At the r²SCAN level, a self-supporting film (orientation (110), thickness 0.57 nm) of Al2Cu (space group I4/mcm, #140) (atomic layers: 5, termination: Al on both faces, as-cut spacing to next Al layer: 1.35 Å, temperature: 300 K, transport direction: [001]) (remark: not checked against measurements) shows a conductance per unit width in the ballistic limit (Fermi energy shifted by -0.2 eV) of 4.29 G₀/nm, a conductance per unit width in the ballistic limit (Fermi energy shifted by -0.1 eV) of 4.92 G₀/nm, a conductance per unit width in the ballistic limit (Fermi energy shifted by +0.1 eV) of 6.39 G₀/nm and a conductance per unit width in the ballistic limit (Fermi energy shifted by +0.2 eV) of 6.72 G₀/nm.
At the PBEsol on rescaled r2SCAN geometries level, a self-supporting film (orientation (100), thickness 0.8 nm) of Al (space group Fm-3m, #225) (thickness 4 ML, temperature 300 K, current direction [011]) (remark: not checked against measurements) shows a conductance per unit width in the ballistic limit (Fermi energy shifted by -0.2 eV) of 15.2 G₀/nm, a conductance per unit width in the ballistic limit (Fermi energy shifted by -0.1 eV) of 15.6 G₀/nm, a conductance per unit width in the ballistic limit (Fermi energy shifted by +0.1 eV) of 16.0 G₀/nm and a conductance per unit width in the ballistic limit (Fermi energy shifted by +0.2 eV) of 16.2 G₀/nm.
At the r²SCAN level, a free-standing 0.64 nm thick (001) film of RhSi (space group Pnma) (8 atomic layers, both faces Si-terminated and cut 0.93 Å above the next Rh layer, 300 K, current along [010]) (remark: not checked against measurements) shows a ballistic conductance divided by width (Gb/W) of 4.25 G₀/nm, a Sharvin conductance per unit area of 0.517 ×10¹⁵ S/m², a (G_bal/A)/(G_bal/A)_bulk of 1.37 and a σ/σ_bulk in the constant relaxation time approximation with τ = τ_bulk of 1.44.
According to r²SCAN, a free-standing 0.72 nm thick (100) film of Cu (space group Fm-3m) (4 atomic layers, with 7.8 F atoms/nm² adsorbed in an ordered layer on the top face, 300 K, current along [001]) (remark: not checked against measurements) has a ballistic conductance divided by width (Gb/W) of 5.70 G₀/nm, a Sharvin conductance per unit area of 0.618 ×10¹⁵ S/m², a (G_bal/A)/(G_bal/A)_bulk of 0.558, a σ/σ_bulk in the constant relaxation time approximation with τ = τ_bulk of 0.365 and a fraction of the adsorbate-free film's ballistic conductance along the same lattice direction of 0.551.
According to PBEsol on rescaled r2SCAN geometries, a self-supporting film (orientation (111), thickness 1.76 nm) of Rh (space group Fm-3m, #225) (slab of 8 atomic layers, ordered N adlayer (8 atoms/nm²) on the top surface, 300 K, transport along [1-21]) (remark: not checked against measurements; functionals differ widely on its moments) has a ballistic conductance divided by width (Gb/W) of 36.1 G₀/nm, a Sharvin conductance per unit area of 1.60 ×10¹⁵ S/m², a (G_bal/A)/(G_bal/A)_bulk of 0.690 and a σ/σ_bulk in the constant relaxation time approximation with τ = τ_bulk of 0.475.
At the PBEsol on rescaled r2SCAN geometries level, a self-supporting film (orientation (0001), thickness 1.75 nm) of MoP (space group P-6m2, #187) (11 atomic layers thick, Mo-terminated top and bottom, top side covered with 5.5 ordered H adatoms per nm², current in the [11-20] direction at 300 K) (remark: not checked against measurements) shows a ballistic conductance divided by width (Gb/W) of 12.6 G₀/nm, a Sharvin conductance per unit area of 0.563 ×10¹⁵ S/m², a (G_bal/A)/(G_bal/A)_bulk of 0.896, a σ/σ_bulk in the constant relaxation time approximation with τ = τ_bulk of 0.512 and a fraction of the adsorbate-free film's ballistic conductance along the same lattice direction of 0.902.
According to PBEsol on rescaled r2SCAN geometries, a free-standing 1.05 nm thick (110) film of RuAl (space group Pm-3m) (5 atomic layers, with 7.9 O atoms/nm² adsorbed in an ordered layer on the top face, 300 K, current along [1-10]) (remark: not checked against measurements; functionals differ widely on its moments) has a conductance per unit width in the ballistic limit (Fermi energy shifted by -0.2 eV) of 11.6 G₀/nm, a conductance per unit width in the ballistic limit (Fermi energy shifted by -0.1 eV) of 11.0 G₀/nm, a conductance per unit width in the ballistic limit (Fermi energy shifted by +0.1 eV) of 9.43 G₀/nm and a conductance per unit width in the ballistic limit (Fermi energy shifted by +0.2 eV) of 8.14 G₀/nm.
At the r²SCAN level, a free-standing 1.8 nm thick (112) film of TaAs (space group I41md) (16 atomic layers, unlike faces with the top one Ta-terminated, 300 K, current along [1-10]) (remark: not checked against measurements; magnetic here, unlike the bulk, perhaps spuriously; functionals differ widely on its moments; very sensitive to the Fermi level) shows a conductance per unit width in the ballistic limit (Fermi energy shifted by -0.2 eV) of 2.87 G₀/nm, a conductance per unit width in the ballistic limit (Fermi energy shifted by -0.1 eV) of 1.68 G₀/nm, a conductance per unit width in the ballistic limit (Fermi energy shifted by +0.1 eV) of 3.19 G₀/nm and a conductance per unit width in the ballistic limit (Fermi energy shifted by +0.2 eV) of 3.59 G₀/nm.
At the RPBE on rescaled r2SCAN geometries level, a self-supporting film (orientation (110), thickness 0.64 nm) of AlIr (space group Pm-3m, #221) (slab of 3 atomic layers, ordered N adlayer (7.9 atoms/nm²) on the top surface, 300 K, transport along [1-10]) (remark: not checked against measurements) shows a conductance per unit width in the ballistic limit (Fermi energy shifted by -0.2 eV) of 6.23 G₀/nm, a conductance per unit width in the ballistic limit (Fermi energy shifted by -0.1 eV) of 5.99 G₀/nm, a conductance per unit width in the ballistic limit (Fermi energy shifted by +0.1 eV) of 4.44 G₀/nm and a conductance per unit width in the ballistic limit (Fermi energy shifted by +0.2 eV) of 3.74 G₀/nm.
According to PBEsol on rescaled r2SCAN geometries, a self-supporting film (orientation (100), thickness 1.24 nm) of CoSi2 (space group Fm-3m, #225) (9 atomic layers, Si-terminated on both sides, T = 300 K, transport along [011]) (remark: not checked against measurements) has a ballistic conductance divided by width (Gb/W) of 13.8 G₀/nm, a Sharvin conductance per unit area of 0.863 ×10¹⁵ S/m², a (G_bal/A)/(G_bal/A)_bulk of 1.07 and a σ/σ_bulk in the constant relaxation time approximation with τ = τ_bulk of 0.940.
At the PBEsol on rescaled r2SCAN geometries level, a self-supporting film (orientation (0001), thickness 0.84 nm) of VSi2 (space group P6222, #180) (thickness 4 ML, temperature 300 K, current direction [11-20]) (remark: not checked against measurements) shows a ballistic conductance divided by width (Gb/W) of 4.87 G₀/nm, a Sharvin conductance per unit area of 0.448 ×10¹⁵ S/m², a (G_bal/A)/(G_bal/A)_bulk of 1.04, a σ/σ_bulk in the constant relaxation time approximation with τ = τ_bulk of 1.14 and a G↑/(G↑ + G↓) in the ballistic limit (↑ = majority spin) of 44 %.
According to PBEsol on rescaled r2SCAN geometries, a self-supporting film (orientation (110), thickness 0.7 nm) of Ta (space group Im-3m, #229) (thickness 3 ML, temperature 300 K, current direction [1-1-1]) (remark: not checked against measurements) has a ballistic conductance divided by width (Gb/W) of 13.1 G₀/nm, a Sharvin conductance per unit area of 1.46 ×10¹⁵ S/m², a (G_bal/A)/(G_bal/A)_bulk of 0.809 and a σ/σ_bulk in the constant relaxation time approximation with τ = τ_bulk of 0.716.
At the RPBE on rescaled r2SCAN geometries level, a self-supporting film (orientation (0001), thickness 0.65 nm) of Os (space group P63/mmc, #194) (thickness 3 ML, temperature 300 K, current direction [11-20]) (remark: not checked against measurements) shows a conductance per unit width in the ballistic limit (Fermi energy shifted by -0.2 eV) of 10.0 G₀/nm, a conductance per unit width in the ballistic limit (Fermi energy shifted by -0.1 eV) of 11.5 G₀/nm, a conductance per unit width in the ballistic limit (Fermi energy shifted by +0.1 eV) of 12.6 G₀/nm and a conductance per unit width in the ballistic limit (Fermi energy shifted by +0.2 eV) of 12.8 G₀/nm.
According to r2SCAN on rescaled PBEsol geometries, a self-supporting film (orientation (111), thickness 1.2 nm) of Co (space group Fm-3m, #225) (thickness 6 ML, temperature 300 K, current direction [10-1]) (remark: not checked against measurements) has a conductance per unit width in the ballistic limit (Fermi energy shifted by -0.2 eV) of 18.5 G₀/nm, a conductance per unit width in the ballistic limit (Fermi energy shifted by -0.1 eV) of 19.0 G₀/nm, a conductance per unit width in the ballistic limit (Fermi energy shifted by +0.1 eV) of 18.6 G₀/nm and a conductance per unit width in the ballistic limit (Fermi energy shifted by +0.2 eV) of 18.3 G₀/nm.
According to RPBE on rescaled r2SCAN geometries, a self-supporting film (orientation (111), thickness 3.11 nm) of Ir (space group Fm-3m, #225) (slab of 14 atomic layers, ordered O adlayer (7.8 atoms/nm²) on the top surface, 300 K, transport along [1-21]) (remark: not checked against measurements) has a ballistic conductance divided by width (Gb/W) of 59.3 G₀/nm, a Sharvin conductance per unit area of 1.46 ×10¹⁵ S/m², a (G_bal/A)/(G_bal/A)_bulk of 0.740, a σ/σ_bulk in the constant relaxation time approximation with τ = τ_bulk of 0.574 and a fraction of the adsorbate-free film's ballistic conductance along the same lattice direction of 0.881.
According to r²SCAN, a self-supporting film (orientation (100), thickness 0.21 nm) of AlCu3 (space group Pmmn, #59) (1 layer of atoms, conduction parallel to [001] at 300 K, indexed with lattice parameter b greater than a) (remark: not checked against measurements) has a conductance per unit width in the ballistic limit (Fermi energy shifted by -0.2 eV) of 3.81 G₀/nm, a conductance per unit width in the ballistic limit (Fermi energy shifted by -0.1 eV) of 3.95 G₀/nm, a conductance per unit width in the ballistic limit (Fermi energy shifted by +0.1 eV) of 4.23 G₀/nm and a conductance per unit width in the ballistic limit (Fermi energy shifted by +0.2 eV) of 4.25 G₀/nm.